Within PBEsol+DMFT, tetragonal Hf2Ir2Co2ZnIn (P-4m2) is found to have a highest long-lived on-site d-electron moment in the paramagnetic (PM) phase of 0.525 Bohr magnetons, a largest instantaneous d-electron local moment of 1.484 Bohr magnetons and a quasi-particle mass in units of the bare band mass of 1.821. Within PBEsol+DMFT, orthorhombic TaCo6Al5 (Cmmm) is found to have a highest long-lived on-site d-electron moment in the paramagnetic (PM) phase of 0.284 Bohr magnetons, a largest instantaneous d-electron local moment of 1.379 Bohr magnetons and a quasi-particle mass in units of the bare band mass of 1.536. rhombohedral NbSi3C4 (R3m) was studied in PBEsol+DMFT, where its highest long-lived on-site d-electron moment in the paramagnetic (PM) phase equals 0.145 Bohr magnetons, its largest instantaneous d-electron local moment equals 1.631 Bohr magnetons and its quasi-particle mass in units of the bare band mass equals 1.077. Within PBEsol+DMFT, spinel CuRh2S4 (Fd-3m) is found to have a highest long-lived on-site d-electron moment in the paramagnetic (PM) phase of 0.052 Bohr magnetons, a largest instantaneous d-electron local moment of 1.193 Bohr magnetons and a quasi-particle mass in units of the bare band mass of 1.026. Within PBEsol+DMFT, hexagonal ZrNi2Cd3 (P6/mmm) is found to have a highest long-lived on-site d-electron moment in the paramagnetic (PM) phase of 0.091 Bohr magnetons, a largest instantaneous d-electron local moment of 0.960 Bohr magnetons and a quasi-particle mass in units of the bare band mass of 1.217. Co3Si (Pm-3m) was studied in PBEsol+DMFT, where its highest long-lived on-site d-electron moment in the paramagnetic (PM) phase equals 0.474 Bohr magnetons, its largest instantaneous d-electron local moment equals 1.497 Bohr magnetons and its quasi-particle mass in units of the bare band mass equals 1.831. monoclinic FeNb2Se6 (C2/m) was studied in PBEsol+DMFT, where its highest long-lived on-site d-electron moment in the paramagnetic (PM) phase equals 2.281 Bohr magnetons and its largest instantaneous d-electron local moment equals 2.525 Bohr magnetons. tetragonal RuAl2 (I4/mmm) was studied in PBEsol+DMFT, where its highest long-lived on-site d-electron moment in the paramagnetic (PM) phase equals 0.046 Bohr magnetons, its largest instantaneous d-electron local moment equals 1.383 Bohr magnetons and its quasi-particle mass in units of the bare band mass equals 1.090. MgLa2CrO6 (R-3) (+1.6% biaxial strain in the (0001) plane) was studied in PBEsol+DMFT, where its highest long-lived on-site d-electron moment in the paramagnetic (PM) phase equals 1.955 Bohr magnetons and its largest instantaneous d-electron local moment equals 2.293 Bohr magnetons. Within PBEsol+DMFT, cubic TaFe4Cd (F-43m) is found to have a highest long-lived on-site d-electron moment in the paramagnetic (PM) phase of 1.191 Bohr magnetons, a largest instantaneous d-electron local moment of 2.092 Bohr magnetons and a quasi-particle mass in units of the bare band mass of 2.814. Within PBEsol+DMFT, orthorhombic Nb2Pt3 (Immm) is found to have a highest long-lived on-site d-electron moment in the paramagnetic (PM) phase of 0.079 Bohr magnetons, a largest instantaneous d-electron local moment of 1.722 Bohr magnetons and a quasi-particle mass in units of the bare band mass of 1.073. Within PBEsol+DMFT, Sc4ZrFe5 (P4/mmm) (at 6 GPa) is found to have a highest long-lived on-site d-electron moment in the paramagnetic (PM) phase of 1.093 Bohr magnetons, a largest instantaneous d-electron local moment of 1.982 Bohr magnetons and a quasi-particle mass in units of the bare band mass of 1.868. monoclinic Co2FeNi6 (C2/m) was studied in PBEsol+DMFT, where its highest long-lived on-site d-electron moment in the paramagnetic (PM) phase equals 2.350 Bohr magnetons and its largest instantaneous d-electron local moment equals 2.652 Bohr magnetons. PtPdSb4 (P4/mmm) was studied in PBEsol+DMFT, where its highest long-lived on-site d-electron moment in the paramagnetic (PM) phase equals 0.006 Bohr magnetons, its largest instantaneous d-electron local moment equals 0.728 Bohr magnetons and its quasi-particle mass in units of the bare band mass equals 1.005. Within PBEsol+DMFT, MnGe (P213) is found to have a highest long-lived on-site d-electron moment in the paramagnetic (PM) phase of 1.279 Bohr magnetons, a largest instantaneous d-electron local moment of 2.293 Bohr magnetons and a quasi-particle mass in units of the bare band mass of 2.756. Within PBEsol+DMFT, cubic chromium trihydride (CrH3) (Pm-3m) is found to have a highest long-lived on-site d-electron moment in the paramagnetic (PM) phase of 1.752 Bohr magnetons and a largest instantaneous d-electron local moment of 2.503 Bohr magnetons. tetragonal TiCu2Al (P4/mmm) (P4/mmm order with 33% unlike pairs) was studied in PBEsol+DMFT, where its highest long-lived on-site d-electron moment in the paramagnetic (PM) phase equals 0.475 Bohr magnetons, its largest instantaneous d-electron local moment equals 1.696 Bohr magnetons and its quasi-particle mass in units of the bare band mass equals 1.444. orthorhombic GaVSe4 (Pnc2) was studied in PBEsol+DMFT, where its highest long-lived on-site d-electron moment in the paramagnetic (PM) phase equals 0.596 Bohr magnetons, its largest instantaneous d-electron local moment equals 1.963 Bohr magnetons and its quasi-particle mass in units of the bare band mass equals 1.377. Within PBEsol+DMFT, FeNi6Zn (P4/mmm) is found to have a highest long-lived on-site d-electron moment in the paramagnetic (PM) phase of 2.395 Bohr magnetons and a largest instantaneous d-electron local moment of 2.670 Bohr magnetons. cubic Pd2CuAl (Fm-3m) was studied in PBEsol+DMFT, where its highest long-lived on-site d-electron moment in the paramagnetic (PM) phase equals 0.019 Bohr magnetons, its largest instantaneous d-electron local moment equals 0.661 Bohr magnetons and its quasi-particle mass in units of the bare band mass equals 1.012. Within PBEsol+DMFT, monoclinic Ni3AgSn2Sb (Cm) (+1.5% biaxial strain in the (100) plane) is found to have a highest long-lived on-site d-electron moment in the paramagnetic (PM) phase of 0.055 Bohr magnetons, a largest instantaneous d-electron local moment of 0.960 Bohr magnetons and a quasi-particle mass in units of the bare band mass of 1.224. orthorhombic MoPt2Co (Cmcm) was studied in PBEsol+DMFT, where its highest long-lived on-site d-electron moment in the paramagnetic (PM) phase equals 0.540 Bohr magnetons, its largest instantaneous d-electron local moment equals 1.790 Bohr magnetons and its quasi-particle mass in units of the bare band mass equals 1.469. Within PBEsol+DMFT, tetragonal SrMnSn (P4/nmm) is found to have a highest long-lived on-site d-electron moment in the paramagnetic (PM) phase of 4.698 Bohr magnetons and a largest instantaneous d-electron local moment of 4.734 Bohr magnetons. trigonal HfNbCPb (P-3m1) was studied in PBEsol+DMFT, where its highest long-lived on-site d-electron moment in the paramagnetic (PM) phase equals 0.042 Bohr magnetons, its largest instantaneous d-electron local moment equals 1.696 Bohr magnetons and its quasi-particle mass in units of the bare band mass equals 1.044. Within PBEsol+DMFT, cubic MoMnCoZn (F-43m) is found to have a highest long-lived on-site d-electron moment in the paramagnetic (PM) phase of 0.353 Bohr magnetons, a largest instantaneous d-electron local moment of 1.988 Bohr magnetons and a quasi-particle mass in units of the bare band mass of 1.477. Within PBEsol+DMFT, Fe2CoNi4 (Imm2) is found to have a highest long-lived on-site d-electron moment in the paramagnetic (PM) phase of 2.174 Bohr magnetons and a largest instantaneous d-electron local moment of 2.553 Bohr magnetons. orthorhombic HfCr2N (Immm) was studied in PBEsol+DMFT, where its highest long-lived on-site d-electron moment in the paramagnetic (PM) phase equals 3.051 Bohr magnetons and its largest instantaneous d-electron local moment equals 3.465 Bohr magnetons. tetragonal Rb2VBr5 (I4mm) (-1.6% uniaxial strain along [001]) was studied in PBEsol+DMFT, where its highest long-lived on-site d-electron moment in the paramagnetic (PM) phase equals 2.059 Bohr magnetons and its largest instantaneous d-electron local moment equals 2.298 Bohr magnetons. Within PBEsol+DMFT, tetragonal GdMnRuGe2 (I-4m2) is found to have a highest long-lived on-site d-electron moment in the paramagnetic (PM) phase of 2.768 Bohr magnetons and a largest instantaneous d-electron local moment of 3.106 Bohr magnetons. Within PBEsol+DMFT, YNi2Ga (P63/mmc) (-3% biaxial strain in the (0001) plane) is found to have a highest long-lived on-site d-electron moment in the paramagnetic (PM) phase of 0.038 Bohr magnetons, a largest instantaneous d-electron local moment of 0.985 Bohr magnetons and a quasi-particle mass in units of the bare band mass of 1.144. triclinic PtPdSe3S (P-1) (P-1 order with 42% unlike pairs) was studied in PBEsol+DMFT, where its highest long-lived on-site d-electron moment in the paramagnetic (PM) phase equals 0.025 Bohr magnetons and its largest instantaneous d-electron local moment equals 0.986 Bohr magnetons. Within PBEsol+DMFT, cubic manganese aluminum (MnAl) (Pm-3m) (+1.6% biaxial strain in the (001) plane) is found to have a highest long-lived on-site d-electron moment in the paramagnetic (PM) phase of 1.960 Bohr magnetons and a largest instantaneous d-electron local moment of 2.564 Bohr magnetons.